DFT results

| Compound | System | Theory | Remark | ΔRA relative to the clean boundary [fΩ m²] | Resistance–area product (RA) [fΩ m²] | Average reflection probability R [%] | Ballistic Landauer conductance per unit area [×10¹⁵ S/m²] |
|---|---|---|---|---|---|---|---|
| Ta-doped Σ9 (221)[1$\bar{1}$0] symmetric tilt grain boundary in fcc Ir | substituting for Ir, 1.13 solute atoms per nm² | LAK + Landauer transport | the same calculation in r2SCAN missed its lab check on pure metals' clean boundaries; may not be converged | 0.067 | 0.741 | 58.8 | 0.7930 |
| Ag impurity at the bcc W Σ5 (310)[001] symmetric tilt GB | substituting for W, 3.15 solute atoms per nm² | LAK + Landauer transport | the same calculation in r2SCAN missed its lab check on pure metals' clean boundaries; may not be converged | 0.7 | 1.98 | 60.3 | 0.3043 |